Within PET-MAD-S 1.6 (machine-learned potential), Ag2ZnGa2S5 (space group Cm) (-1.5% biaxial strain in the (001) plane, other dimensions held) is found to have an energy relative to the unstrained cell of 4.244 meV/atom and a mean in-plane stress, positive in tension of -2.216 GPa. Within PBEsol, MnNi6Zn (space group P4/mmm) is found to have a density of states within about 0.2 eV of the Fermi level of 1.221 states/eV per atom, a spin polarisation near the Fermi level of -4.72 % and a largest spin moment on one atom of 2.914 μB. Within MACE-MPA-0 (machine-learned potential), ZrMn2Ga3 (space group P4/mmm) (remark: doubtful: it relaxed to a cell whose proportions differ from the given one's by over 8%) is found to have a bulk modulus of 89 GPa. Rb2TeCl4Br2 (space group I4/mmm) (on the lattice of Cs2TeCl4Br2) was studied in PBEsol, where its electron effective mass equals 0.52 m_e. PtCu3 (space group P4/nmm) was studied in PBEsol, where its reflectance at 589 nm equals 68.01 %, its refractive index at 589 nm equals 1.866, its extinction coefficient at 589 nm equals 3.888, its refractive index at 193 nm equals 1.280 and its extinction coefficient at 193 nm equals 1.582. Within HSE06, Mn2FeNi9 (space group P-3m1) is found to have a volume of 11.4 Å³/atom. LaFeGa3 (space group I4mm) was studied in PET-OMat-S (machine-learned potential) (remark: doubtful: it relaxed to a cell whose proportions differ from the given one's by over 8%), where its formation energy equals -0.37 eV/atom. Ta3Co (space group Cmcm) was studied in r2SCAN (remark: doubtful: a missing or small moment may come from starting with too little spin, or none), where its density of states within about 0.2 eV of the Fermi level equals 1.016 states/eV per atom.